- CdZnAsCl (space group R3m, #160), neutral vacancy on the Zn sublattice (V_Zn), relative to the pure elements, supercell of 28 atoms: PET-OMat-S (machine-learned potential) defect formation energy 2.1 eV
- MnS (space group R3̄m, #166), neutral vacancy on the Mn sublattice (V_Mn), S-rich limit, 28-atom supercell: r²SCAN+rVV10 (remark: doubtful: it includes the strain energy of another functional's geometry) defect formation energy 0.3 eV
- PtGeSb₂Te₅ (space group P3m1, #156), neutral vacancy on the Ge sublattice (V_Ge), relative to the pure elements, supercell of 36 atoms: MACE-MPA-0 (machine-learned potential) (remark: doubtful: it includes the strain energy of another functional's geometry) defect formation energy -0.5 eV
- Al2PAs (space group P-4m2), neutral P-on-Al antisite, 32-atom cell, from the pure elements: PET-OMat-S+D3(BJ) (machine-learned potential) defect formation energy 2.7 eV
- ZrTiS4 (space group P-3m1), neutral Zr-on-Ti antisite, 24-atom cell, from the pure elements: vdW-DF-C09 defect formation energy -0.8 eV
- ordered In₀.₁₂₅Ga₀.₈₇₅N (space group P3m1, #156), neutral In-on-Ga antisite defect (In_Ga) (site 7 of 7), relative to the pure elements, supercell of 48 atoms: MACE-MPA-0 (machine-learned potential) defect formation energy 1.3 eV
- β-MoSi₂, neutral vacancy on the Si sublattice (V_Si), Si-rich limit, 27-atom supercell: MACE-MPA-0 (machine-learned potential) defect formation energy 1.4 eV
- Al₅BN₆ (space group R3, #146), neutral B interstitial (Bᵢ), relative to the pure elements, supercell of 48 atoms: SevenNet-0 (machine-learned potential) defect formation energy 2.2 eV